formula; symmetry; case; method; remark; magnetization M [μB/atom]; measured
Ba₂HfRuO₆; No. 123; +1.6% biaxial strain in the (001) plane; WC; not the ground state; 0.19; -
NiSO₃F; No. 14; -; DFT (r2SCAN); -; 0.00; -
MnSi₂O₅; No. 15; -; DFT (r2SCAN); -; 0.00; -
ordered MnS₀.₅Se₀.₅; No. 99; -; DFT (LDA); -; 0.00; -
MoMnP2; P-3m1; -; DFT-PBEsol; -; 0.38; -
Ca₂FePO₆; No. 36; -; DFT (r2SCAN); -; 0.00; -
CaFe₂B₂O₇; No. 167; -; PBE+U; -; 0.00; -
NaCoZr₂Cl₁₁; No. 12; -; hybrid DFT (HSE06); -; 0.20; -
MnWF₆; No. 148; +0.8% biaxial strain in the (0001) plane; DFT-PBE; -; 0.38; -
WV2ReS8; P-6m2; -; vdW-DF-C09; -; 0.05; -
Pb₂HfRuO₆; No. 87; +1.2% biaxial strain in the (110) plane; DFT-PBE; -; 0.20; -
Cr₂RhP₂O₁₀; No. 14; -; DFT (r2SCAN); -; 0.33; -
weberite-type Na₂NiCrF₇; -; -; PBE+U; -; 0.46; -
AgInCr4Se8; F-43m; -; DFT (r2SCAN); -; 0.86; -
Li4Ag3VO6; R3; -; DFT (r2SCAN); -; 0.00; -
RuFe; No. 65; at 16 GPa; LDA (VWN); -; 1.40; -
CoAuCuIn; No. 216; -; DFT-PBE; -; 0.15; -
CrNiO2; P3m1; -; AM05; -; 1.11; -
MnVSb₂Br₂; No. 6; on the lattice of MnVAs2Br2; DFT (LDA); -; 0.09; -
CoAgAl₂; No. 123; spins alternating (100) planes; DFT-PBEsol; -; 0.00; -
FeCoO₂; No. 123; -; LAK; not the ground state; 1.75; -
Co₅CuSn₂; No. 25; -; rev-vdW-DF2; -; 0.59; -
MnCo₃PbGa₃; No. 146; +2% biaxial strain in the (0001) plane; DFT-PBE; -; 0.64; -
MnAu₂; No. 139; -; revPBE; -; 1.34; saturation moment per atom 1.16 μB (in a saturating field, field-induced ferromagnetic state, above 20 kOe)
Lu2Ru3Fe3Si4; P2/m; -; revPBE+U; -; 0.36; -
TaVGe₂; No. 166; -; DFT-PBEsol; not the ground state; 0.21; -
CaNi₃Ti₄O₁₂; No. 204; -; PBE+U; -; 0.30; -
GdAg3Si2; P6/mmm; -; DFT (LDA); -; 1.20; -
HfVO₄; No. 4; +2% biaxial strain in the (010) plane; DFT-PBEsol; -; 0.17; -
RbVCl₃; No. 194; +1.5% biaxial strain in the (0001) plane; DFT-PBE; -; 0.60; -
iron selenide (FeSe); No. 67; +1% biaxial strain in the (001) plane; rev-vdW-DF2; -; 0.00; -
CrVO4-type PVO₄; No. 63; -3.6% uniaxial strain along [100]; DFT-PBEsol; not the ground state; 0.33; -